With r2SCAN meta-GGA, we obtain for P substituting for Al at the Σ3 (112)[1-10] symmetric tilt grain boundary in CsCl-type IrAl (most stable site, one solute atom per 0.88 nm²) a shortest P–Ir interatomic distance involving the solute of 2.45 Å, a shortest P–Al interatomic distance involving the solute of 2.65 Å, a Bader charge of the P solute of -0.04 e and a Voronoi volume V_V of solute P of 13.2 Å^3. Calculations on P at the Ir(111)/TaN(0001) coincidence interface with Ta-terminated WC-type TaN (ground-state solute site, one solute per 1.02 nm² of interface, lattice-matched at 16:13 surface cells with a 13.9° twist, TaN strained by 2.7% and 2.7%) with r2SCAN meta-GGA (remark: an idealized interface, with no sites tried inside the TaN) yield a shortest P–Ir interatomic distance involving the solute of 2.41 Å, a shortest P–Ta interatomic distance involving the solute of 2.60 Å, a Bader charge of the P solute of -0.07 e and a Voronoi volume V_V of solute P of 13.3 Å^3.